Computed values

- HfZrO4 in Pc, Ta on Hf's site next to Y on Zr's site, polar orthorhombic phase, Hf and Zr in alternate (001) planes, charge -1, spin 1/2, about C1 symmetry, nucleus: Zr with 7 O at 2.05 to 2.25 Å, 3.46 Å from the atom with the most spin: PBEsol on HSE06 geometries (remark: not checked against measurements; the sign means little, as η is near 1) quadrupole coupling eQVzz/h of ⁹¹Zr -15.9 MHz
- monoclinic O2Zr, Al_Zr–Cl_O complex, charge -1, spin 1/2, on the O site with 3 Zr at a mean 2.09 Å, about C1 symmetry, nucleus: Zr with 7 O at 2.07 to 2.27 Å, 3.19 Å from the atom with the most spin: r²SCAN on HSE06 geometries (remark: not checked against measurements) quadrupole coupling eQVzz/h of ⁹¹Zr -12.3 MHz